{"compound": "gaseous RhO(OH)", "system": "name: hydroxooxorhodium", "method": "ωB97M-V//ωB97X-D3(BJ)", "Rh 4d share of the extra electron's orbital in the relaxed anion [%]": 41, "Rh 5s share of the extra electron's orbital in the relaxed anion [%]": 40, "O 2p share of the extra electron's orbital in the relaxed anion [%]": 17, "root-mean-square radius of the extra electron's orbital in the relaxed anion [Å]": 1.6}
{"compound": "gaseous RhHCl", "system": "name: chlorohydridorhodium", "method": "ωB97M-V//ωB97X-D3(BJ)", "Rh 4d share of the extra electron's orbital in the relaxed anion [%]": 93, "Cl 3p share of the extra electron's orbital in the relaxed anion [%]": 7, "root-mean-square radius of the extra electron's orbital in the relaxed anion [Å]": 1.2}